First-principles data

Crystal, Space group, System, Method, Remark, Result, experiment
monoclinic RbFeS₂, #15, "(001) face, 7.2 Å film", DFT-r2SCAN, -, electronic DOS in a window of about ±0.2 eV centered on the Fermi energy 0.355 states/eV per atom; spin polarization around the Fermi energy 81.69 %; largest single-site spin moment (m_max) 2.864 μ_B, -
orthorhombic PdAuSn₈, #21, "(010) face, 5.8 Å film", vdW-DF-cx, doubtful, electronic DOS in a window of about ±0.2 eV centered on the Fermi energy 0.186 states/eV per atom, -
monoclinic CoNiGeSi, #4, "(100) face, 9.2 Å film", DFT-r2SCAN, -, electronic DOS in a window of about ±0.2 eV centered on the Fermi energy 0.610 states/eV per atom, -
Pd2GeSi, Pmc21, "(010) surface, 12.6 Å film", DFT-PBE, doubtful, electronic DOS in a window of about ±0.2 eV centered on the Fermi energy 0.392 states/eV per atom, -
monoclinic In₂Al₅, #12, -, DFT-PBEsol, -, electronic DOS in a window of about ±0.2 eV centered on the Fermi energy 0.397 states/eV per atom, -
rhombohedral Fe₂O₃, #167, -, DFT-PBE, -, electronic DOS in a window of about ±0.2 eV centered on the Fermi energy 0.826 states/eV per atom; spin polarization around the Fermi energy -96.85 %; largest single-site spin moment (m_max) 0.874 μ_B, "ordered moment = 5 μB (α, corundum, for Fe, approximate, neutron diffraction)"
monoclinic MnFeB₈, #10, "(110) face, 7.5 Å film", DFT-r2SCAN, -, electronic DOS in a window of about ±0.2 eV centered on the Fermi energy 0.216 states/eV per atom; spin polarization around the Fermi energy 2.78 %; largest single-site spin moment (m_max) 0.885 μ_B, -
ScCd3, P63/mmc, "(0001) surface, 9.6 Å film", DFT-PBEsol, doubtful, electronic DOS in a window of about ±0.2 eV centered on the Fermi energy 0.654 states/eV per atom, -
monoclinic ordered TiSi₀.₅Ge₀.₅, #12, "(100) face, 6.5 Å film", DFT-PBEsol, -, electronic DOS in a window of about ±0.2 eV centered on the Fermi energy 0.688 states/eV per atom, -
monoclinic NiSeS, #14, "(001) face, 8.6 Å film", DFT-PBE, -, electronic DOS in a window of about ±0.2 eV centered on the Fermi energy 0.678 states/eV per atom, -
orthorhombic TaNbAsP, #44, "(010) face, 3.4 Å film", DFT (LDA), -, electronic DOS in a window of about ±0.2 eV centered on the Fermi energy 0.652 states/eV per atom, -
orthorhombic NbRu₃Al₂, #65, "(010) face, 6.4 Å film", DFT-PBEsol, -, electronic DOS in a window of about ±0.2 eV centered on the Fermi energy 0.532 states/eV per atom, -